| formula | system | method | remark | ΔH(298 K) relative to separated reactants [kJ mol⁻¹] |
|---|---|---|---|---|
| InF3·CH3C(O)OH adduct preceding gas-phase protolysis to In(CH3C(O)O)F2 and HF | singlet | PBE0-D3(BJ)//ωB97X-D3(BJ) | not checked against measurements | -151.5 |
| product complex (PC) for the ligand exchange MoO2(CH3)Br(g) + Al(CH3)3(g) → MoO2(CH3)2(g) + Al(CH3)2Br(g) | singlet | PW6B95-D3(BJ)//ωB97X-D3(BJ) | not checked against measurements | -155.2 |
| pre-reactive complex for gas-phase ligand exchange between Nb(CH3)3Cl2 and Zn(C2H5)2 to form Nb(C2H5)(CH3)2Cl2 and Zn(C2H5)(CH3) | singlet | PW6B95-D3(BJ)//ωB97X-D3(BJ) | not checked against measurements | -24.7 |
| the reactant complex of the gas-phase insertion SiHCl3 + GeH2 → GeH2ClSiHCl2 | singlet | PBE0-D3(BJ)//ωB97X-D3(BJ) | not checked against measurements | -33.4 |
| the product complex of the gas-phase protolysis MoH2Cl2 + H2 → MoH3Cl + HCl | triplet | PW6B95-D3(BJ)//ωB97X-D3(BJ) | not checked against measurements | 106.3 |
| intermediate of the gas-phase ligand exchange Ir(Me-amd)(CO)2 + SiH3N(CH3)2 → Ir(N(CH3)2)(CO)2 + SiH3N(C(CH3)(NCH3))(CH3) | singlet, with both the old and the new bonds; Me-amd: N,N'-dimethylacetamidinate | r2SCAN-D4//ωB97X-D3(BJ) | not checked against measurements | -9.5 |
| an intermediate of the gas-phase ligand exchange NbH2Cl3 + BH3 → NbH3Cl2 + BH2Cl | singlet, with both the old and the new bonds | r2SCAN-D4//ωB97X-D3(BJ) | not checked against measurements | -101.1 |
| reactant complex (RC) for the abstraction IrCl(CO)3(g) + SiH3(g) → Ir(CO)3(g) + SiH3Cl(g) | doublet | ωB97M-V//ωB97X-D3(BJ) | not checked against measurements; strong spin-orbit coupling is left out | -151.1 |
| product complex of the gas-phase ligand exchange Zr(N(CH3)2)4 + AlCl3 → Zr(N(CH3)2)3Cl + Al(N(CH3)2)Cl2 | singlet | r2SCAN-D4//ωB97X-D3(BJ) | not checked against measurements | -261.0 |
| reactant complex of the gas-phase abstraction Cu(Me-amd) + CH3 → Cu(CH3NC(CH3)NCH2) + CH4 | doublet; Me-amd: N,N'-dimethylacetamidinate | r2SCAN-D4//ωB97X-D3(BJ) | not checked against measurements | -187.7 |
| an intermediate of the gas-phase ligand exchange Pt(acac)2 + SiCl4 → Pt(acac)Cl + SiCl3OC(CH3)(CHC(CH3)(O)) | singlet, with both the old and the new bonds; acac: acetylacetonate | PBE0-D3(BJ)//ωB97X-D3(BJ) | not checked against measurements | 38.8 |
| reactant complex of the gas-phase ligand exchange NbH3Cp2 + AlH3 → NbH4Cp + AlH2Cp | singlet | ωB97M-V//ωB97X-D3(BJ) | not checked against measurements | -86.8 |
| pre-reactive complex for gas-phase ligand exchange between VOCl3 and AlI3 to form VOCl2I and AlClI2 | singlet | r2SCAN-D4//ωB97X-D3(BJ) | not checked against measurements | -67.6 |
| pre-reactive complex for gas-phase ligand exchange between RuF5 and GeH4 to form RuHF4 and GeH3F | quartet | r2SCAN-D4//ωB97X-D3(BJ) | not checked against measurements | -77.7 |
| intermediate of the gas-phase ligand exchange Rh(hfac)(CO)2 + AlCl3 → RhCl(CO)2 + Al(hfac)Cl2 | singlet, with both the old and the new bonds; hfac: hexafluoroacetylacetonate | ωB97M-V//ωB97X-D3(BJ) | not checked against measurements | -110.7 |
| pre-reaction complex of the gas-phase protolysis WCl4F + HF → WCl3F2 + HCl | doublet | PW6B95-D3(BJ)//ωB97X-D3(BJ) | not checked against measurements; strong spin-orbit coupling is left out | -25.1 |